First-principles data

We ran r²SCAN+rVV10 on a surface N atom (bonded to 3 Ga, and to Al of the adsorbate; 0.1 Å above the adsorbate-free surface's top heavy atom) beside intact adsorbed AlMe2(OiPr) on pristine GaN(10-10) (surface concentration Γ = 1.01 nm⁻²) (remark: at best metastable, as a reacted form is lower) and found that its minimum N–Ga bond length is 1.86 Å, its d_max(N–Ga) is 1.97 Å and its r(N_surf–Al_ads) is 1.93 Å.